DFT results

fergusonite YNbO4 [C2/c]
functional: DFT-PBE
energy relative to the P2/c structure: -5.30 meV/atom